Calculated properties

1. orthorhombic perovskite iron(II) titanate: HSE06 hybrid DFT (remark: not the ground state) calculated VBM–CBM gap 1.65 eV